Within rev-vdW-DF2, the reaction Ru(C2H5)Cp(CO)2* + H* → Ru(C2H5)(CO)2* + CpH* on Ru(0001) precovered with 7.5 H per nm² (periodic surface cell of 1.59 square nanometres) (remark: a lower path, on which other bonds change too, may exist; DFT didn't follow the whole path) is found to have a Ru-C separation at the saddle point for the dissociating bond of 2.26 Å, a d(C–H) at the transition state for the incipient bond of 2.21 Å, a magnitude of the imaginary frequency at the transition state in the rigid-slab approximation of 94 cm⁻¹, a Q_ads^TS (Bader, net) of -1.25 e and a ΔE_ZPE‡ for the forward reaction of -0.13 eV.